BaNi6B4 in P-3m1 / r2SCAN meta-GGA / mean Bader basin volume (Ba): 24.4 Å³ / mean Bader basin volume (Ni): 12.7 Å³ / mean Bader basin volume (B): 8.6 Å³
trigonal LuCuS$_2$ in No. 156 / r2SCAN meta-GGA / mean Bader basin volume (Lu): 13.4 Å³ / mean Bader basin volume (Cu): 13.6 Å³ / mean Bader basin volume (S): 25.2 Å³
tetragonal SrRh$_2$Al$_2$ in No. 129 / r2SCAN meta-GGA / mean Bader basin volume (Sr): 17.6 Å³ / mean Bader basin volume (Rh): 29.7 Å³ / mean Bader basin volume (Al): 9.0 Å³
orthorhombic Tm$_5$Si$_2$Sb$_2$ in No. 64 / r2SCAN meta-GGA / mean Bader basin volume (Tm): 17.0 Å³ / mean Bader basin volume (Si): 29.2 Å³ / mean Bader basin volume (Sb): 39.3 Å³
Tl3Ca2PaSe6 in C2/m / r2SCAN+rVV10 / mean Bader basin volume (Tl): 30.9 Å³ / mean Bader basin volume (Ca): 14.0 Å³ / mean Bader basin volume (Pa): 20.0 Å³ / mean Bader basin volume (Se): 34.8 Å³
MgH2 in Pnma / r2SCAN meta-GGA / mean Bader basin volume (Mg): 5.4 Å³ / mean Bader basin volume (H): 9.5 Å³
monoclinic Cs$_2$Bi$_2$PuS$_6$ in No. 12 / r2SCAN+rVV10 / mean Bader basin volume (Cs): 37.6 Å³ / mean Bader basin volume (Bi): 22.1 Å³ / mean Bader basin volume (Pu): 19.0 Å³ / mean Bader basin volume (S): 32.3 Å³
LaPtIn5 in P4/mmm / r2SCAN meta-GGA / mean Bader basin volume (La): 22.9 Å³ / mean Bader basin volume (Pt): 25.6 Å³ / mean Bader basin volume (In): 24.8 Å³